γ-Ge3N4 (Fd-3m) by HSE06@PBE => theoretical band-gap energy 3.1 eV